Calculations on Ra2NH [P-3m1] with r²SCAN+rVV10 yield an electron band mass of 0.26 mₑ.
With r²SCAN, we obtain for V2PtGa [P4/mmm] an elastic constant C11 of 183 GPa, an elastic constant C12 of 175 GPa, an elastic constant C13 of 128 GPa, an elastic constant C33 of 267 GPa, an elastic constant C44 of 102 GPa and an elastic constant C66 of 106 GPa.